Compound; System; Theory; Remark; Result
bare tetragonal SrTiO3(001), TiO2-ended; ordered monolayer of the phosphonic acid C12H27O3P (R-PO(OH)2 → RPO3H* + H*, R = dodecyl, H* on a surface anion), Γ = 2.2 molecules nm⁻², 2/cell; optB88-vdW on rev-vdW-DF2 geometries; "this kind of calculation missed its lab check; such changes were mostly too negative"; WF shift vs. uncoated substrate (flat-band vacuum-level step) -0.67 eV
clean niobium (110) surface; ordered monolayer of the carboxylic acid C11H5F17O2 (R-COOH → RCOO* + ½ H2, R = 1H,1H,2H,2H-perfluorodecyl), Γ = 3.26 molecules nm⁻², 1/cell; optB88-vdW on rev-vdW-DF2 geometries; "this kind of calculation missed its lab check; such changes were mostly too negative; noisy by about 0.05 eV; a carboxylate has bent over, and binds through its carbon too"; coating-induced work function change 0.76 eV
bare rutile TiO2(110); ordered monolayer of the carboxylic acid C12H24O3 (R-COOH → RCOO* + H*, R = 11-hydroxyundecyl, H* on a surface anion), 2.61 molecules per nm², 1 per cell; rev-vdW-DF2; "this kind of calculation missed its lab check; sensitive to the slab's thickness; such changes were mostly too negative"; WF shift vs. uncoated substrate (flat-band vacuum-level step) -1.22 eV
clean copper (110) surface; ordered monolayer of the phosphonic acid C4H11O3P (R-PO(OH)2 → RPO3H* + ½ H2, R = butyl), Γ = 3.72 molecules nm⁻², 1/cell; optB88-vdW on rev-vdW-DF2 geometries; "this kind of calculation missed its lab check; such changes were mostly too negative; noisy by about 0.05 eV; a thicker slab binds a little more weakly"; coating-induced work function change -0.65 eV
bare wurtzite ZnO(10-10); ordered monolayer of the carboxylic acid C12H24O2 (R-COOH → RCOO* + H*, R = undecyl, H* on a surface anion), 4.47 molecules per nm², 3 per cell; rev-vdW-DF2; "this kind of calculation missed its lab check; such changes were mostly too negative"; WF shift vs. uncoated substrate (flat-band vacuum-level step) -0.60 eV
bare θ-TaN(0001), ending in Ta; ordered monolayer of the thiol C18H38S (R-SH → RS* + ½ H2, R = octadecyl), Γ = 4.48 molecules nm⁻², 1/cell; optB88-vdW on rev-vdW-DF2 geometries; "this kind of calculation missed its lab check; such changes were mostly too negative; noisy by about 0.05 eV"; coating-induced work function change -1.95 eV
clean GaN(10-10); ordered monolayer of the carboxylic acid C12H25NO2 (R-COOH → RCOO* + H*, R = 11-aminoundecyl, H* on a surface anion), Γ = 4.06 molecules nm⁻², 2/cell; optB88-vdW on rev-vdW-DF2 geometries; "this kind of calculation missed its lab check; such changes were mostly too negative"; WF shift vs. uncoated substrate (flat-band vacuum-level step) -0.83 eV
bare Ru(0001); ordered monolayer of the phosphonic acid C12H27O3P (R-PO(OH)2 → RPO3H* + ½ H2, R = dodecyl), 4.54 molecules per nm², 2 per cell; rev-vdW-DF2; "this kind of calculation missed its lab check; such changes were mostly too negative"; coating-induced work function change -2.69 eV
clean NiAl(110); ordered monolayer of the carboxylic acid C9H18O2 (R-COOH → RCOO* + ½ H2, R = octyl), Γ = 3.46 molecules nm⁻², 2/cell; BEEF-vdW on rev-vdW-DF2 geometries; "this kind of calculation missed its lab check; such changes were mostly too negative"; coating-induced work function change -1.52 eV
clean tungsten (110) surface; ordered monolayer of the sulfonic acid C18H38O3S (R-SO3H → RSO3* + ½ H2, R = octadecyl), Γ = 4.72 molecules nm⁻², 1/cell; rev-vdW-DF2; "this kind of calculation missed its lab check; such changes were mostly too negative; its size may be too small, as electrons may leak into the layer"; coating-induced work function change -3.45 eV
4H-SiC (0001) bearing a single OH on each uppermost Si atom; ordered monolayer of the aminosilane C16H21NSi (O-H* + R-SiMe2(NMe2) → O-SiMe2R* + HNMe2, R = biphenyl-4-yl), Γ = 3.05 molecules nm⁻², 2/cell; rev-vdW-DF2; "this kind of calculation missed its lab check; on the hexagonally stacked one of this polytype's two terraces; such changes were mostly too negative; the uncoated slab has two close forms, which differ in work function"; WF shift vs. uncoated substrate (flat-band vacuum-level step) -0.30 eV
hydroxyl-terminated α-Al2O3(0001) (bridging OH, 15.3 nm⁻²); ordered monolayer of the silanetriol C6H7F9O3Si (O-H* + R-Si(OH)3 → O-Si(OH)2R* + H2O, R = 1H,1H,2H,2H-perfluorohexyl), Γ = 3.41 molecules nm⁻², 2/cell; BEEF-vdW on rev-vdW-DF2 geometries; "this kind of calculation missed its lab check; such changes were mostly too negative; the silanes aren't cross-linked"; WF shift vs. uncoated substrate (flat-band vacuum-level step) 1.34 eV
clean platinum (111) surface; ordered monolayer of the phosphonic acid C6H2F5O3P (R-PO(OH)2 → RPO3H* + ½ H2, R = pentafluorophenyl), Γ = 3.75 molecules nm⁻², 2/cell; rev-vdW-DF2; "this kind of calculation missed its lab check; such changes were mostly too negative; includes a rearrangement of the surface"; coating-induced work function change -0.49 eV
unmodified ZrO2(001) in the monoclinic phase; ordered monolayer of the carboxylic acid C11H5F17O2 (R-COOH → RCOO* + H*, R = 1H,1H,2H,2H-perfluorodecyl, H* on a surface anion), Γ = 3.73 molecules nm⁻², 1/cell; BEEF-vdW on rev-vdW-DF2 geometries; "this kind of calculation missed its lab check; such changes were mostly too negative; the surface may rebuild to a lower form; includes a rearrangement of the surface"; WF shift vs. uncoated substrate (flat-band vacuum-level step) 0.39 eV
clean (001) surface of tetragonal, β-Mo2N-structured W2N; ordered monolayer of the amine C12H27N (R-NH2 → RNH2*, R = dodecyl), Γ = 3.64 molecules nm⁻², 2/cell; optB88-vdW on rev-vdW-DF2 geometries; "this kind of calculation missed its lab check; such changes were mostly too negative; noisy by about 0.05 eV"; coating-induced work function change -2.23 eV
hydroxylated m-HfO2 (001) facet with 7.6 bridging OH groups per nm²; ordered monolayer of the aminosilane C14H16F17NSi (O-H* + R-SiMe2(NMe2) → O-SiMe2R* + HNMe2, R = 1H,1H,2H,2H-perfluorodecyl), Γ = 2.53 molecules nm⁻², 2/cell; rev-vdW-DF2; "this kind of calculation missed its lab check; such changes were mostly too negative"; WF shift vs. uncoated substrate (flat-band vacuum-level step) 0.48 eV